## rhombohedral Ba2AsCl [R-3m]
HSEsol results
static k value: 14.8

## CdZn3S4 [Pmn21]
r2SCANh results
static k value: 8.4

## α-Ga4GeO8
r2SCANh results
static k value: 9.7

## sodalite-type Al6Ca4O12Te
r2SCANh results
static k value: 8.4

## Ruddlesden-Popper Ti2Ca3O7
r2SCANh results
static k value: 71.1
experimental value: static permittivity 55 (ceramic, 298 K, at 1 MHz)

## triclinic bismuth titanium niobium oxide BiTiNbO6 [P1]
HSE06 results
static k value: 38.8

## orthorhombic scandium gallium oxide ScGaO3 [Pna21]
r2SCAN+rVV10 results
static k value: 14.5

## trigonal potassium tellurite (K2TeO3) [P-3]
r2SCANh results
static k value: 6.5

## monoclinic BaGe7N10 [Pc]
PBEsol results
static k value: 19.2

## LaOSe [Cmce]
HSE06+D3 results
static k value: 15.1

## monoclinic silver nickel manganese oxide Ag2NiMnO4 [P2/m]
r2SCAN+U, with PBEsol+U's ε∞ results
static k value: 14.3

## orthorhombic potassium copper arsenide K2CuAs [Cmcm]
HSEsol results
static k value: 10.2

## CrVO4-type indium(III) phosphate
B3LYP results
static k value: 8.8

## La4Ti3O12 [R-3]
r2SCAN results
static k value: 58.5

## wulfenite (PbMoO4) [I41/a]
r2SCANh results
static k value: 29.8
experimental value: static permittivity 34 (tetragonal, in the basal plane)

## Ag2MgSnS4 [P-42m]
r2SCAN+rVV10 results
static k value: 8.4

## orthorhombic barium gallium oxide Ba2Ga6O11 [Pnnm]
PBE0 results
static k value: 12.7

## orthorhombic SrScO4B [Pnma]
r2SCAN results
static k value: 12.2

## monoclinic ordered ZnGe0.5Si0.5N2 [P21]
r2SCAN results
static k value: 9.7

## orthorhombic ordered Mg0.5Zn0.5S [Pna21]
B3LYP results
static k value: 7.6

## monoclinic lithium barium titanium oxide Li2Ba6Ti16O39 [C2/m]
r2SCANh results
static k value: 40.3

## HfB2O5 [P21/c]
r2SCANh results
static k value: 10.6

## KGdW2O8 [C2/c]
r2SCAN+U, with HSE06's ε∞ results
static k value: 13.1

## orthorhombic Dy2Se3O12 [Pbcn]
HSE06 results
static k value: 6.3

## CuMgInTe3 [C2221]
r2SCAN results
static k value: 10.9

## orthorhombic calcium lutetium oxide CaLu2O4 [Cmcm]
PBE0 results
static k value: 20.4

## orthorhombic magnesium orthovanadate (Mg3V2O8) [Cmce]
r2SCAN results
static k value: 9.0
experimental value: static permittivity 9.4 (ceramic, microwave frequency)

## Bi4O7 [P-1]
HSE06 results
static k value: 36.8

## defect chalcopyrite cadmium gallium telluride
HSEsol results
static k value: 10.9

## Na6Ni3MnSb2O12 [P2]
r2SCAN+U, with HSE06's ε∞ results
static k value: 8.6

## orthorhombic TlBrCl [Fmm2]
HSEsol results
static k value: 11.0

## rhombohedral ordered Ga1.5Al0.5O3 [R-3]
r2SCAN results
static k value: 13.1